DFT results

With r²SCAN+U, we obtain for NaNiHP₂O₇ (P-1, no. 2) a site-averaged Ni spin moment (incl. induced contributions) of 2 μB.